Computed values

Q: What does DFT-HSE06 give for Zr4O2SbS in P-6m2, No. 187?
A: The ΔHf is -1.68 eV atom⁻¹.

Task: estimate the DFT-PBEsol result for GaAl2N3 in I-4m2, No. 119 (biaxial ε∥ = -1%, (001) plane) (remark: without LO-TO splitting).
Answer: maximum zone-center phonon frequency (no LO-TO splitting) 780 cm-1

Q: What does MACE-MPA-0 (machine-learned potential) give for Hf2O in P-3m1, No. 164?
A: The volume per atom is 15.5 Å3/atom.

Q: What does DFT-r2SCAN give for Hf3PbO8 in Immm, No. 71 (biaxial ε∥ = -3%, (001) plane) (remark: without LO-TO splitting)?
A: The maximum zone-center phonon frequency (no LO-TO splitting) is 840 cm-1.

Task: estimate the r2SCAN+D3(BJ)-ATM result for Na2CdSnSe4 in I-4, No. 82.
Answer: calculated min. direct gap 1.857 eV

Task: estimate the PET-OMat-S (machine-learned potential) result for InB3N4 in P-4m2, No. 115.
Answer: ΔHf -0.51 eV atom⁻¹

Task: estimate the DFT-HSE06 result for Rb2Sc2F4BrCl3 in I4mm, No. 107.
Answer: ΔHf -3.07 eV atom⁻¹

Task: estimate the HISS result for CaAg2La in Immm.
Answer: volume per atom 27.3 Å3/atom

Q: What does DFT-PBEsol give for KLiPdCl6 in P312, No. 149 ((11-20) biaxial strain, ε∥ = -2.4%, ε⊥ = 0)?
A: The static k value is 6.2.

Task: estimate the BEEF-vdW result for InAlSn2 in P4/mmm (remark: without LO-TO splitting).
Answer: maximum zone-center phonon frequency (no LO-TO splitting) 176 cm-1

Task: estimate the DFT-r2SCAN result for titanium(IV) oxide-II in Pbcn, No. 60 (biaxial ε∥ = -0.5%, (001) plane).
Answer: static k value 63.8
Experiment gives unstrained TiO2 (rutile, P42/mnm) a static permittivity of 96 (293 K, at 3 GHz).

Q: What does r2SCAN+rVV10+SOC give for Ba4Zn2BiAsSb2 in Pm, No. 6?
A: The calculated band gap Eg is 0.26 eV.

Q: What does DFT-HSE06 give for Rb2PdCl2FBr in Amm2, No. 38?
A: The mean nearest-neighbor distance dNN(Cl) is 2.308 Å.

Q: What does DFT-r2SCAN give for MgScHf in P3m1 (remark: without LO-TO splitting)?
A: The maximum zone-center phonon frequency (no LO-TO splitting) is 236 cm-1.

Task: estimate the DFT-PBEsol result for V2AuC in R3m.
Answer: lowest zone-center optical phonon frequency (negative if imaginary) 103.3 cm-1, phonon-limited in-plane resistivity ρab at room temperature 18.89 μΩ-cm, ρph(300 K) along c 26.03 μΩ-cm, dimensionless electron–phonon coupling λel-ph 0.286 and electron mean free path at room temperature 6.334 nm

Task: estimate the DFT-r2SCAN result for rock-salt germanium(II) selenide in Fm-3m, No. 225.
Answer: ΔHf -0.14 eV atom⁻¹
Experimentally, GeSe (Pnma) has a formation enthalpy of -50.3 kJ/mol, or -0.26066 eV/atom (298.15 K).

Q: What does N12-SX give for Mg3ZnO4 in Pm-3m, No. 221 ((001) biaxial strain, ε∥ = +2%, ε⊥ = 0)?
A: The calculated band gap Eg is 3.88 eV.

Q: What does optB88-vdW give for Sc2PN in P4/mmm, No. 123 (under 4.5 GPa pressure)?
A: The volume per atom is 14.7 Å3/atom.

Task: estimate the r2SCAN+rVV10 result for Pb6SiO8 in F-43m, No. 216.
Answer: ΔHf -1.63 eV atom⁻¹

Q: What does PBEsol+SOC give for FrCsAgScCl6 in F-43m, No. 216?
A: The direction-averaged hole mass mh (harmonic mean) is 0.870 m_0, the arithmetic mean of the Voigt and Reuss shear moduli is 11.25 GPa, the Hill-averaged Young's modulus is 30.21 GPa, the c11 is 45.70 GPa and the c12 is 24.99 GPa.

Task: estimate the DFT-HSE06 result for boron monoselenide in R-3m, No. 166 (remark: doubtful: it includes the strain energy of another functional's geometry).
Answer: ΔHf -0.22 eV atom⁻¹

Task: estimate the DFT-PBEsol result for SrSbH in R3m (remark: doubtful: the gap is so narrow that the bands may be crossed or inverted).
Answer: calculated band gap Eg 0.13 eV

Task: estimate the DFT (LDA) result for Tl2SiCl6 in Fm-3m (remark: without LO-TO splitting).
Answer: maximum zone-center phonon frequency (no LO-TO splitting) 421 cm-1

Q: What does DFT-PBEsol give for ScPdAg4 in F-43m?
A: The lowest zone-center optical phonon frequency (negative if imaginary) is -30.09 cm-1.